Computed values

At the transition-state theory on optB88-vdW//r2SCAN+rVV10 (no better than guessing on published processes) level, the initial uptake of tricarbonyl(trimethylenemethane)ruthenium after the inhibitor butylamine (100 Pa; a full layer wherever it stays) on bare Ru(0001) vs. methylated amorphous SiO2 standing in for SiOCH, σ(Si-CH3) = 2.8 nm⁻², σ(OH) = 1.4 nm⁻² (under 10 Pa of precursor) (remark: r2SCAN+rVV10 missed its lab check on sticking probabilities; first steps on ideal surfaces, not a film's selectivity; one patch of a glass that a learned potential made; the slab may have a lower form; this approach missed its lab check on selectivity; uptake on Ru(0001) is rough; uptake on SiOCH may be too low) shows a log10 of the uptake rate on Ru(0001) over that on SiOCH (150 °C) of 4.4.